ZrTiTe4 [P2/m], (100) in-plane biaxial strain of +2.4%, no out-of-plane cell relaxation by HSE06+D3(BJ) (remark: doubtful: the average over energy may be far from the value at the Fermi level itself, and can even change the other way) => density of states N(E) averaged over approximately EF ± 0.2 eV 0.170 states/eV per atom
CaCoNiGe2 [I-4m2], -2% equibiaxial strain in (001) by HSE06 => density of states N(E) averaged over approximately EF ± 0.2 eV 0.370 states/eV per atom, spin polarization ratio near the Fermi energy 9.90 %, highest spin magnetic moment among all atomic sites 1.556 Bohr magnetons
Pt5Au [Cmmm] by LAK => density of states N(E) averaged over approximately EF ± 0.2 eV 1.248 states/eV per atom
IrSn2 [Fm-3m] by LAK => density of states N(E) averaged over approximately EF ± 0.2 eV 0.401 states/eV per atom, average band velocity magnitude at EF 8.135 10⁵ m/s
Ag5Si [Amm2] by SCC-DFTB (tight binding) => density of states N(E) averaged over approximately EF ± 0.2 eV 0.386 states/eV per atom
Ta3Pd2 [I4/mmm], -1.5% biaxial strain in the (100) plane by WC => density of states N(E) averaged over approximately EF ± 0.2 eV 0.703 states/eV per atom
LaGa2 [P6/mmm], ε_[1-100] = +2%, uniaxial by r2SCAN => density of states N(E) averaged over approximately EF ± 0.2 eV 0.458 states/eV per atom, average band velocity magnitude at EF 5.142 10⁵ m/s, E_strain 4.384 meV per atom, σ (uniaxial, tension positive) 2.953 GPa
W3Pt [Pm-3n] by r2SCAN => density of states N(E) averaged over approximately EF ± 0.2 eV 0.874 states/eV per atom, shear modulus (VRH average) 110.4 GPa, Young's modulus E in the Hill approximation 296.9 GPa, elastic constant C11 615.8 GPa, elastic constant C12 170.8 GPa, elastic constant C44 66.19 GPa
CuAl2-type Mo2B, +0.5% equibiaxial strain in (001) by LDA => density of states N(E) averaged over approximately EF ± 0.2 eV 0.731 states/eV per atom
Pt4AgPdPb2 [C2/m], on the lattice of Pt4AgPdGe2 by LDA => density of states N(E) averaged over approximately EF ± 0.2 eV 0.334 states/eV per atom
RuGa [Immm] by r2SCAN+SOC => density of states N(E) averaged over approximately EF ± 0.2 eV 0.681 states/eV per atom, average band velocity magnitude at EF 4.490 10⁵ m/s
WMnFeGa [F-43m] by r2SCAN => density of states N(E) averaged over approximately EF ± 0.2 eV 0.088 states/eV per atom, shear modulus (VRH average) 147.2 GPa, Young's modulus E in the Hill approximation 373.7 GPa, elastic constant C11 441.4 GPa, elastic constant C12 183.9 GPa, elastic constant C44 161.0 GPa
TaW2Ag [Fm-3m] by r2SCAN => density of states N(E) averaged over approximately EF ± 0.2 eV 0.839 states/eV per atom
Y2PdAu3Ga4 [P-4m2] by AM05 => density of states N(E) averaged over approximately EF ± 0.2 eV 0.473 states/eV per atom
CaSiS3 [Pm-3m] by PBEsol => density of states N(E) averaged over approximately EF ± 0.2 eV 0.369 states/eV per atom, shear modulus (VRH average) 41.27 GPa, Young's modulus E in the Hill approximation 104.9 GPa, elastic constant C11 134.8 GPa, elastic constant C12 47.14 GPa, elastic constant C44 39.66 GPa
Nb3PbC [Cmcm] by TASK => density of states N(E) averaged over approximately EF ± 0.2 eV 0.514 states/eV per atom
Zr3AlTe [Cmcm] by HSEsol => density of states N(E) averaged over approximately EF ± 0.2 eV 0.544 states/eV per atom
SrInN [P4/nmm] by HSE06 => density of states N(E) averaged over approximately EF ± 0.2 eV 0.131 states/eV per atom
PdPtCu2O4 [P2/m], -2% uniaxial strain along [001] by optB88-vdW => density of states N(E) averaged over approximately EF ± 0.2 eV 0.707 states/eV per atom
Cu4S3Se [P-4m2] by PBEsol => density of states N(E) averaged over approximately EF ± 0.2 eV 0.787 states/eV per atom, shear modulus (VRH average) 14.32 GPa, Young's modulus E in the Hill approximation 40.87 GPa, elastic constant C11 117.1 GPa, elastic constant C12 74.20 GPa, elastic constant C13 88.41 GPa
TaNi6Cd [P4/mmm] by r2SCAN => density of states N(E) averaged over approximately EF ± 0.2 eV 0.819 states/eV per atom
CdSe [Fm-3m], +1.8% shear, axes [110] and [001] by PBEsol => density of states N(E) averaged over approximately EF ± 0.2 eV 0.309 states/eV per atom, average band velocity magnitude at EF 4.165 10⁵ m/s, E_strain 0.535 meV per atom, shear component of the stress tensor 0.454 GPa
InCoS2 [R-3m] by mBEEF => density of states N(E) averaged over approximately EF ± 0.2 eV 0.354 states/eV per atom, average band velocity magnitude at EF 3.764 10⁵ m/s
TaMo2Pt2Al4 [C222], P = 4 GPa by LDA => density of states N(E) averaged over approximately EF ± 0.2 eV 0.783 states/eV per atom
La4BiSbSe2 [P2/m] by HISS => density of states N(E) averaged over approximately EF ± 0.2 eV 0.368 states/eV per atom
Co2S [Cmcm], P = 4 GPa by vdW-DF => density of states N(E) averaged over approximately EF ± 0.2 eV 0.920 states/eV per atom
Pd4NiAuSn2 [Pmmm], fixed Pd4NiCuSn2 cell by r2SCAN => density of states N(E) averaged over approximately EF ± 0.2 eV 0.380 states/eV per atom
Nb2GaC MAX phase [P6_3/mmc] by BEEF-vdW => density of states N(E) averaged over approximately EF ± 0.2 eV 0.449 states/eV per atom
LaIrAl [P-62m] by PBEsol => density of states N(E) averaged over approximately EF ± 0.2 eV 0.716 states/eV per atom
ZrCo4Cu [F-43m], spins tetrahedral by HSE06 => density of states N(E) averaged over approximately EF ± 0.2 eV 0.409 states/eV per atom, highest spin magnetic moment among all atomic sites 1.411 Bohr magnetons
Mn2Pt3Ni5 [P4/mmm] by optPBE-vdW => density of states N(E) averaged over approximately EF ± 0.2 eV 1.335 states/eV per atom, spin polarization ratio near the Fermi energy -7.67 %, highest spin magnetic moment among all atomic sites 3.261 Bohr magnetons
SrCuSi2 [Cmcm] by r2SCAN => density of states N(E) averaged over approximately EF ± 0.2 eV 0.319 states/eV per atom